DFT results

Hf4C2TeS [P-6m2, no. 187] by r2SCAN -> E_form -1.20 eV per atom
Hg2CaBaF8 [I-4m2, no. 119] by r2SCAN -> Bader partial charge averaged over Ba sites 1.71 e, Bader partial charge averaged over Ca sites 1.71 e, Bader partial charge averaged over Hg sites 1.36 e, Bader partial charge averaged over F sites -0.77 e
ZrMoO5 [C2/c] by r2SCAN -> single-crystal elastic constant C46 0.1 GPa
SnMgCu2Se4 [Pmn21, no. 31] by r2SCAN -> EFG V_zz (Cu) -1.50 ×10²¹ V/m², quadrupole asymmetry parameter for copper 0.57, absolute value of the nuclear quadrupole coupling constant of copper 7.97 MHz, highest NQR transition frequency for Cu 4.19 MHz, EFG V_zz (Mg) 0.068 ×10²¹ V/m², quadrupole asymmetry parameter for magnesium 0.42
TcRb2O4 [Pnma, no. 62] by r2SCAN -> volume 20.1 A^3/atom
Ca4Rh8P7 [P21/m] by r2SCAN -> plasma frequency 2.29 eV, rms Fermi velocity ⟨v_F²⟩^(1/2) 2.71 ×10⁵ m/s, electrical resistivity times electron MFP 27.5 ×10⁻¹⁶ Ω m², minimum plasma energy ħω_p 1.42 eV, maximum plasma frequency 3.18 eV, ρλ along the most favorable axis 15.5 ×10⁻¹⁶ Ω m²
Ag2MgSiS4 [I-4] by r2SCAN -> energy spacing of the two uppermost valence bands 0.54 eV
Zn17ZrY [R3m, no. 160] by r2SCAN -> absorption cross section per unit volume of a small sphere in water from 400 to 700 nm 8.6 μm²/μm³, absorption cross section per unit volume of a small sphere in water from 700 to 1350 nm 4.4 μm²/μm³